DFT results

tantalum ruthenium nitride TaRuN2 (P6_3/mmc)
functional: PET-OMat-S (machine-learned potential)
shear modulus (Hill average): 167.0 GPa
Young's modulus (Hill average): 428.5 GPa
elastic constant C11: 496.1 GPa
elastic constant C12: 254.5 GPa
elastic constant C13: 180.2 GPa
elastic constant C33: 764.1 GPa

MgBr2 (magnesium bromide) (R-3m)
functional: PET-MAD-S 1.6+D3(BJ) (machine-learned potential)
shear modulus (Hill average): 12.65 GPa
Young's modulus (Hill average): 31.40 GPa
elastic constant C11: 64.11 GPa
elastic constant C12: 14.82 GPa
elastic constant C13: 5.65 GPa
elastic constant C33: 24.29 GPa

rock-salt GeS (Fm-3m)
functional: r²SCAN
shear modulus (Hill average): 53.70 GPa
Young's modulus (Hill average): 128.2 GPa
elastic constant C11: 187.7 GPa
elastic constant C12: 10.73 GPa
elastic constant C44: 37.97 GPa
Poisson's ratio (Hill average): 0.194

Rb4AsF (R-3m)
functional: SevenNet-0 (machine-learned potential)
shear modulus (Hill average): 4.93 GPa
Young's modulus (Hill average): 13.55 GPa
elastic constant C11: 21.92 GPa
elastic constant C12: 16.36 GPa
elastic constant C13: 13.22 GPa
elastic constant C33: 34.23 GPa

potassium cadmium zinc phosphide K2CdZnP2 (P-6m2)
functional: PET-MAD-S 1.6 (machine-learned potential)
shear modulus (Hill average): 25.91 GPa
Young's modulus (Hill average): 63.59 GPa
elastic constant C11: 109.5 GPa
elastic constant C12: 37.13 GPa
elastic constant C13: 12.35 GPa
elastic constant C33: 47.04 GPa

ordered Mg0.5Hg0.5F2 (Cmmm)
functional: SevenNet-l3i5 (machine-learned potential)
shear modulus (Hill average): 17.07 GPa
Young's modulus (Hill average): 47.56 GPa

BaAl2 intermetallic (P4/nmm)
functional: PET-OMAD-S (machine-learned potential)
shear modulus (Hill average): 22.45 GPa
Young's modulus (Hill average): 54.81 GPa
elastic constant C11: 71.06 GPa
elastic constant C12: 10.74 GPa
elastic constant C13: 21.86 GPa
elastic constant C33: 45.54 GPa

thallium aluminum arsenide TlAlAs2 (P4/mmm)
functional: PET-MAD-S 1.6 (machine-learned potential)
shear modulus (Hill average): 9.58 GPa
Young's modulus (Hill average): 26.95 GPa
elastic constant C11: 86.34 GPa
elastic constant C12: 40.33 GPa
elastic constant C13: 33.58 GPa
elastic constant C33: 58.69 GPa

Y3AlN4 (P3m1), on the lattice of In3AlN4
functional: PET-OMAD-S (machine-learned potential)
shear modulus (Hill average): 22.71 GPa
Young's modulus (Hill average): 65.50 GPa
elastic constant C11: 222.9 GPa
elastic constant C12: 171.1 GPa
elastic constant C13: 165.7 GPa
elastic constant C33: 242.4 GPa

cesium sodium cadmium arsenide CsNaCd8As6 (Pmmm)
functional: MACE-MPA-0 (machine-learned potential)
shear modulus (Hill average): 5.84 GPa
Young's modulus (Hill average): 16.22 GPa

ordered Hf0.75Zr0.25N (Pm-3m)
functional: MACE-MPA-0 (machine-learned potential)
shear modulus (Hill average): 125.8 GPa
Young's modulus (Hill average): 327.4 GPa
elastic constant C11: 505.1 GPa
elastic constant C12: 160.5 GPa
elastic constant C44: 101.7 GPa
Poisson's ratio (Hill average): 0.302

ZnSnAs2 (zinc tin arsenide) (I-42d), on the lattice of ZnGeAs2
functional: WC
shear modulus (Hill average): 29.15 GPa
Young's modulus (Hill average): 79.73 GPa
elastic constant C11: 125.3 GPa
elastic constant C12: 88.69 GPa
elastic constant C13: 87.98 GPa
experiment: unstrained ZnSnAs2 (I-42d): Young's modulus = 97.7 GPa

Pb3C2Ge (Cm)
functional: MACE-MPA-0 (machine-learned potential)
shear modulus (Hill average): 16.14 GPa
Young's modulus (Hill average): 44.15 GPa
Poisson's ratio (Hill average): 0.368
longitudinal speed of sound in a polycrystal: 2.970 km/s
transverse speed of sound in a polycrystal: 1.357 km/s
elastic Debye temperature: 160.8 K

Fe3Ni2 intermetallic (Fmmm)
functional: MACE-MPA-0 (machine-learned potential)
shear modulus (Hill average): 54.76 GPa
Young's modulus (Hill average): 149.8 GPa
Poisson's ratio (Hill average): 0.368
longitudinal speed of sound in a polycrystal: 5.677 km/s
transverse speed of sound in a polycrystal: 2.594 km/s
elastic Debye temperature: 384.2 K
experiment: Fe0.60Ni0.40 (alloy, Fm-3m): shear modulus = 72 GPa (paramagnetic-state modulus)

Cs2ClBr (P4mm)
functional: PBE
shear modulus (Hill average): 6.92 GPa
Young's modulus (Hill average): 17.73 GPa
elastic constant C11: 29.68 GPa
elastic constant C12: 5.29 GPa
elastic constant C13: 5.45 GPa

VWSi2 (Pmmm)
functional: PET-MAD-S 1.6 (machine-learned potential)
shear modulus (Hill average): 88.21 GPa
Young's modulus (Hill average): 230.3 GPa
Poisson's ratio (Hill average): 0.305
longitudinal speed of sound in a polycrystal: 5.904 km/s
transverse speed of sound in a polycrystal: 3.125 km/s
elastic Debye temperature: 438.1 K

Zn6S2Se3Te (P3m1)
functional: Stillinger-Weber (force field)
shear modulus (Hill average): 34.74 GPa
Young's modulus (Hill average): 91.81 GPa
elastic constant C11: 144.8 GPa
elastic constant C12: 70.30 GPa
elastic constant C13: 55.17 GPa
elastic constant C33: 125.8 GPa

lanthanum yttrium aluminum oxide LaYAl2O6 (Imm2)
functional: PBE
shear modulus (Hill average): 103.2 GPa
Young's modulus (Hill average): 260.6 GPa

Sn2C3Si3 (P3m1)
functional: SevenNet-l3i5 (machine-learned potential)
remark: doubtful: it relaxed to a cell whose proportions differ from the given one's by over 8%
shear modulus (Hill average): 54.75 GPa
Young's modulus (Hill average): 140.3 GPa
elastic constant C11: 215.5 GPa
elastic constant C12: 96.19 GPa
elastic constant C13: 54.25 GPa
elastic constant C33: 150.0 GPa

sodium cobalt gallium oxide Na2CoGaO4 (C2/m)
functional: PBEsol
shear modulus (Hill average): 86.62 GPa
Young's modulus (Hill average): 214.5 GPa
Poisson's ratio (Hill average): 0.238
longitudinal speed of sound in a polycrystal: 7.056 km/s
transverse speed of sound in a polycrystal: 4.135 km/s

ordered In0.5Al0.5Bi (R-3m)
functional: PET-OMAD-S (machine-learned potential)
shear modulus (Hill average): 15.98 GPa
Young's modulus (Hill average): 43.09 GPa
elastic constant C11: 72.25 GPa
elastic constant C12: 27.65 GPa
elastic constant C13: 43.10 GPa
elastic constant C33: 54.78 GPa

VNiGeSi (Pmn21)
functional: PET-OMat-S (machine-learned potential)
shear modulus (Hill average): 42.51 GPa
Young's modulus (Hill average): 116.8 GPa

TaSi5C6 (P3m1)
functional: PET-OMAD-S (machine-learned potential)
shear modulus (Hill average): 98.46 GPa
Young's modulus (Hill average): 255.2 GPa
elastic constant C11: 412.4 GPa
elastic constant C12: 94.40 GPa
elastic constant C13: 104.5 GPa
elastic constant C33: 448.6 GPa

Pt3Co2Ni intermetallic (Cmmm)
functional: PET-OMat-S (machine-learned potential)
shear modulus (Hill average): 95.85 GPa
Young's modulus (Hill average): 243.4 GPa